Simulation summary

At the PBEsol on HSE06 bands + SOC level, antifluorite dicalcium germanide (-0.75% biaxial strain in the (001) plane) shows an electron mobility at 300 K (mean over directions) of 130.8 cm²/(V s), an electron mobility at 300 K (in the strained plane, on average) of 134.4 cm²/(V s) and an electron mobility at 300 K (normal to the strained plane) of 123.7 cm²/(V s). At the WC level, HfPtNiZn (F4̄3m) shows a density of states within about 0.2 eV of the Fermi level of 0.565 states/eV per atom and a mean Fermi velocity of 5.171 10⁵ m/s. According to r2SCAN, La₆BiO₁₂ (R3̄) (remark: without LO-TO splitting) has a highest zone-center phonon frequency of 556 cm-1. At the SOGGA level, TiRh₂Ga (P4/mmm) shows a volume of 13.8 Å³/atom. At the HSE06 level, TiMo₃ (P4/mmm) shows a calculated band gap of 0.00 eV. According to SevenNet-0 (machine-learned potential), In₅NP₄ (R3m) (remark: without LO-TO splitting) has a highest zone-center phonon frequency of 449 cm-1. At the MACE-MPA-0 (machine-learned potential) level, Co₂PdPt₅ (I4/mmm) (+1.2% uniaxial strain along [001]) shows a volume of 14.7 Å³/atom. According to PBE0, Li₂BaSrP₂ (P3̄m1) has a calculated band gap of 2.36 eV. At the MACE-MPA-0 (machine-learned potential) level, TiNbRu₃Ag (Amm2) shows a volume of 15.4 Å³/atom. According to r2SCAN, TiMoNi (Fmmm) has a volume of 14.2 Å³/atom. At the PBEsol level, ZrAu₂Zn (P4/mmm) shows a phonon-limited resistivity at 300 K of 15.1 μΩ cm. According to LAK, GaAl3As3Sb (Amm2) has a mean electron effective mass of 0.10 m_e. According to PBEsol, In₂Te (C2/m) has a volume of 29.5 Å³/atom. According to MEAM (force field), PtNi3 (R-3m) (+1.5% shear strain between [1-100] and [0001]) has a lowest optical phonon at the zone centre (negative if imaginary) of 82.63 cm⁻¹. At the HSE06 level, CeSH (P63/mmc) shows a volume of 17.2 Å³/atom. At the DD-RSH-CAM level, Sr₃Ti₂SnO₉ (P3̄m1) (-1.2% uniaxial strain along [11-20]) shows a calculated band gap of 5.52 eV.